compound  symmetry  method  remark  computed band gap including spin-orbit coupling [eV]
Au₃Ag₂F₆  R3̄c  HSE06  -  0.00
Ta₂HfC₂  Immm  r2SCAN  -  0.00
SnPtSr₂  P2₁/m  HSE06  -  0.00
PtNi₃Y₂P₄  P4̄m2  HSE06  -  0.00
Zn₃IrLa₃  C2/m  r2SCAN  -  0.00
Cu₂AsTeSe₂  Cmc2₁  r2SCAN  -  0.00
Sn₄CuNi₃Ca₂  P4̄m2  r2SCAN  -  0.00
HgCs₂P₂S₆  R3̄m  HSE06  -  0.00
Pt₃MgSr₂Si₄  P4̄m2  r2SCAN  -  0.00
Ca3Au2Bi  P-3m1  HSE06  -  0.00
GaPt₄Ni₃  I4/mmm  r2SCAN  -  0.00
Zn₂Pt₉Fe  P4/mmm  r2SCAN  -  0.00
U₂N₃H  C2/m  r2SCAN  -  0.00
CaMgSn  Pnma  HSE06  -  0.00
Al₃Pt₄ScSr₂  P4̄m2  r2SCAN  -  0.00
BaCuMgTe3  Cmcm  r2SCAN+rVV10  -  0.00
AlZrHf₂N  Cmcm  r2SCAN  -  0.00
AuFr  Cmcm  HSE06  -  0.00
Ba2Ca3Pt2  C2/m  r2SCAN  -  0.00
Ga₃AuLa₃  C2/m  r2SCAN  -  0.00
CuAcLaS₄  P2₁/m  HSE06  -  0.00
Ga₅AuSc₆  Cmmm  r2SCAN  -  0.00
Pt₂Pd₇Fe₂  P1̄  r2SCAN  -  0.00
Re₃Er₂Si₅  P4/mnc  r2SCAN  4f levels left out  0.00